According to scalar-relativistic r2SCAN, a two-atom system of uncharged S and Br in free space (lowest electronic state found, spin-unrestricted) has an expectation value of S² (0.2 Å apart) of 3.76, an expectation value of S² (0.25 Å apart) of 3.75, an expectation value of S² (0.3 Å apart) of 3.75, an expectation value of S² (0.35 Å apart) of 3.76, an expectation value of S² (0.4 Å apart) of 3.76 and an expectation value of S² (0.45 Å apart) of 3.76.
According to scalar-relativistic r2SCAN, an isolated pair of neutral W and Ir atoms (lowest electronic state found, spin-unrestricted) has an expectation value of S² (0.45 Å apart) of 3.76, an expectation value of S² (0.5 Å apart) of 0.76, an expectation value of S² (0.6 Å apart) of 0.75, an expectation value of S² (0.7 Å apart) of 3.76, an expectation value of S² (0.8 Å apart) of 3.76 and an expectation value of S² (0.9 Å apart) of 3.76.
According to scalar-relativistic r2SCAN, an isolated pair of neutral K and Ca atoms (lowest electronic state found, spin-unrestricted) has an expectation value of S² (1.8 Å apart) of 0.78, an expectation value of S² (2 Å apart) of 0.84, an expectation value of S² (2.2 Å apart) of 0.88, an expectation value of S² (2.4 Å apart) of 0.90, an expectation value of S² (2.6 Å apart) of 0.92 and an expectation value of S² (2.8 Å apart) of 0.93.
According to scalar-relativistic r2SCAN, a two-atom system of uncharged As and Re in free space (lowest electronic state found, spin-unrestricted) has an expectation value of S² (0.8 Å apart) of 0.00, an expectation value of S² (0.9 Å apart) of 0.00, an expectation value of S² (1 Å apart) of 0.00, an expectation value of S² (1.1 Å apart) of 0.00, an expectation value of S² (1.2 Å apart) of 0.02 and an expectation value of S² (1.3 Å apart) of 2.01.